Simulation summary

At the MACE-MPA-0 (machine-learned potential) level, Ca6Cd2N (space group Fm-3m, #225) (-0.5% equibiaxial strain in (111)) shows an energy relative to the unstrained cell of 0.284 meV/atom and a mean in-plane stress, positive in tension of -0.319 GPa.

According to PBEsol, 2H-strontium nickelate (+2.4% equibiaxial strain in (11-20)) has an energy relative to the unstrained cell of 9.407 meV/atom and a mean in-plane stress, positive in tension of 5.159 GPa.

At the LDA level, LaMnSiN (space group P4/nmm, #129) (uniaxial strain ε = -3.6% along [001]) shows an energy relative to the unstrained cell of 15.61 meV/atom and a uniaxial stress, positive in tension of -9.289 GPa.

At the r2SCAN level, YLuN2 (space group P-3m1, #164) (ε_biax = +2.4% in the (0001) plane, all other strains zero) shows an energy relative to the unstrained cell of 20.32 meV/atom and a mean in-plane stress, positive in tension of 9.852 GPa.